When orthorhombic Mn5Fe (No. 65) is calculated with r2SCAN meta-GGA, the shear modulus is 58 GPa and the Young's modulus is 140 GPa.